First-principles data

[HSE06] baddeleyite (ZrO₂), titanium–nitrogen defect pair (Ti_Zr–N_O), lowest-energy configuration for each charge state (remark: the supercell may bias an open shell's anisotropy; its two charges lie on unlike sites or axes; a charge isn't stable at this strain; not checked against measurements): Fermi level above EV at which the stable charge state changes between +2 and -1, for a hydrostatic volume change of +1.5% = 2.039 eV, (+2/-1) charge transition level above the VBM at +2% biaxial strain in the (001) plane = 2.010 eV